Calculated properties

Calculations on the H_{N} defect in wurtzite aluminum nitride [P6_3mc] (charge q = 0, off-site relaxation of H, quasi-interstitial beside the vacant site) with r²SCAN yield an interatomic distance between H and the 3rd through 4th nearest of the nitrogen atoms neighboring it or its unrelaxed position of 2.31 angstrom, a k_stretch(H–N) for the 3rd–4th closest N to H among those adjacent to it or to its initial site of 2.7 eV/Å², a distance r(H–Al) to the 4th nearest Al (counting atoms neighbouring H or its site before relaxation) of 3.22 angstrom, a k_stretch(H–Al) for the 4th closest Al to H among those adjacent to it or to its initial site of 0.0 eV/Å², a distance r(H–Al) to the 5th nearest Al (counting atoms neighbouring H or its site before relaxation) of 3.25 angstrom and a k_stretch(H–Al) for the 5th closest Al to H among those adjacent to it or to its initial site of -0.1 eV/Å².
Calculations on the H_{N} defect in cubic boron nitride (-2 charge state, H relaxes to an interstitial-like position next to the vacated site) with GGA-PBEsol (remark: from a small supercell, whose images affect the defect strongly) yield a d(H–N) for the nearest N atom among the neighbours of H and of its original site of 1.06 angstrom, an interatomic distance from H to each of its 2nd to 3rd nearest N among the neighbours of H and of its original site of 1.90 angstrom, a d(H–B) for the nearest B atom among the neighbours of H and of its original site of 1.99 angstrom, a distance r(H–B) to the 2nd nearest of the B atoms adjacent to H or to its site before relaxation of 2.04 angstrom, an interatomic distance between H and the 3rd through 4th nearest of the boron atoms neighboring it or its unrelaxed position of 2.69 angstrom and a distance r(H–B) to the 5th nearest B (counting atoms neighbouring H or its site before relaxation) of 3.14 angstrom.